Calculated properties

| compound | space group | method | average distance from Ge to its 5 nearest neighbors [Å] |
|---|---|---|---|
| monoclinic GeWO₅ | #8 | PBEsol | 1.898 |
| KAgGeO3 | C2/c | PBEsol | 1.873 |